| Formula | Symmetry | System | Method | Result |
|---|---|---|---|---|
| Ca2InN | Cmcm | wavelength: 633, thickness: 10 | PBEsol | minimum plasma energy over polarizations 0.53 eV; R at 633 nm 47 %; −ε$_1$/ε$_2$ at 633 nm 0.00; lightness in CIE L*a*b* colour space 72; a* value 1; color coordinate b* -2 |
| orthorhombic NaLiAu | Pnma | - | r²SCAN | minimum plasma energy over polarizations 3.73 eV; integrated solar absorptance A$_{sol}$ of an optically flat surface 30 %; −ε$_1$/ε$_2$ at 633 nm 1.99; R at 633 nm 78 %; daylight transmittance at a film thickness of 10 nm 62 % |